Simulation summary

We ran DFT-PBEsol on ScAlO3 (Cm) (-1.2% uniaxial strain along [001]) and found that its electron effective mass is 0.70 electron masses. When S1 Se4 Te1 Zn6 (P3m1) is calculated with DFT-PBE, the electron effective mass is 0.09 electron masses. When double perovskite cesium silver indium bromide is calculated with DFT-r2SCAN, the electron effective mass is 0.21 electron masses. When barium titanium sulfide (P3m1) is calculated with DFT-PBEsol, the electron effective mass is 0.79 electron masses. When ordered Sn2.25Si0.75O4 (C222) (biaxial ε∥ = +3%, (001) plane) is calculated with DFT-PBE, the electron effective mass is 0.53 electron masses. When Ba2 O9 Pb1 Zr3 (P4/mmm) (under an applied pressure of 7.5 GPa) is calculated with DFT-PBEsol, the electron effective mass is 0.55 electron masses. When Al1 Ga1 In1 N3 (Cm) (+3.38% [001]/[010] shear strain) is calculated with DFT-PBE, the electron effective mass is 0.13 electron masses. We ran DFT-PBE on Cs1 Li1 Nb1 O6 Ta1 (R3m) and found that its electron effective mass is 1.21 electron masses. When K1 La1 O6 Sn2 (P4/mmm) (ε_[001] = +3%, uniaxial) is calculated with PBE+D3(BJ), the electron effective mass is 0.19 electron masses. We ran DFT-PBE on 8H-silicon carbide (biaxial ε∥ = +0.8%, (0001) plane) and found that its electron effective mass is 0.39 electron masses. In experiments on unstrained SiC (phase not stated), the electron mass is 0.6 m_e (mean value). We ran DFT-PBEsol on ZnP4 (P41212) (-1.2% uniaxial strain along [100]) (remark: doubtful) and found that its electron effective mass is 0.72 electron masses. When In1 N4 Sc1 Y2 (I-4m2) is calculated with MS2, the electron effective mass is 0.33 electron masses. We ran DFT-PBEsol on CdZn4O5 (I-4m2) (on the lattice of MgZn4O5) and found that its electron effective mass is 0.07 electron masses. We ran GLLB-SC on sodium thioantimonate(III) (R3c) (remark: doubtful) and found that its electron effective mass is 1.27 electron masses. We ran DFT-PBE on ordered Ge0.25Si0.75O2 (C2) and found that its electron effective mass is 0.62 electron masses. When ordered MgS0.5Se0.5 (R-3m) (biaxial ε∥ = +2.4%, (11-20) plane) is calculated with mBJ (remark: doubtful), the electron effective mass is 0.36 electron masses. When Cs2PbSe3 (C2/m) (at 1.5 GPa) is calculated with GLLB-SC, the electron effective mass is 0.76 electron masses. We ran DFT (LDA) on B1 N2 Sb1 (R3) (remark: doubtful) and found that its electron effective mass is 1.36 electron masses. We ran DFT-r2SCAN on Ba2 O6 Sn1 Ti1 (Amm2) (ε_[001] = -1%, uniaxial) and found that its electron effective mass is 0.43 electron masses. When La1 O6 Pb2 Ta1 (C2/m) (biaxial ε∥ = -1.5%, (001) plane) is calculated with DFT-PBEsol, the electron effective mass is 0.36 electron masses. When sodium lanthanum titanate (P4/mmm) is calculated with WC (remark: doubtful), the electron effective mass is 0.62 electron masses. When Ag1 Lu1 S2 (R-3m) is calculated with WC, the electron effective mass is 0.57 electron masses. We ran rev-vdW-DF2 on Li2 Nb1 O6 Ta1 (R3) (under an applied pressure of 5 GPa) (remark: doubtful) and found that its electron effective mass is 3.62 electron masses. When C1 Na2 Se1 Zn2 (P4mm) is calculated with WC, the electron effective mass is 0.12 electron masses. We ran DFT-r2SCAN on Ba2 O9 Pb1 Sn3 (P4/mmm) (under an applied pressure of 10 GPa) and found that its electron effective mass is 0.27 electron masses. When Al2 La1 O6 Y1 (R32) is calculated with revPBE, the electron effective mass is 1.31 electron masses. When Cs1 F6 Rb1 Zr1 (P-3m1) (ε_[1-100] = -1.5%, uniaxial) is calculated with DFT-PBEsol (remark: doubtful: the result may have an error that comes from the set-up or the analysis), the electron effective mass is 4.56 electron masses. When bromine trifluoride (Cmc21) is calculated with rev-vdW-DF2, the electron effective mass is 1.45 electron masses. We ran DFT (LDA) on TlF (Fm-3m) and found that its electron effective mass is 0.26 electron masses. When tantalum dioxychloride (P4/mmm) is calculated with revPBE (remark: doubtful), the electron effective mass is 0.43 electron masses. When Rb2SeCl3I3 (R3m) (at 4 GPa) is calculated with PBE+D3(BJ) (remark: doubtful), the electron effective mass is 0.24 electron masses. We ran DFT-PBE on chalcopyrite CuAlS2 (I-42d) (+1% uniaxial strain along [100]) and found that its electron effective mass is 0.21 electron masses. In experiments on unstrained CuAlS2 (I-42d), the electron mass is 0.12 m_e (single crystal, exciton reflectivity analysis).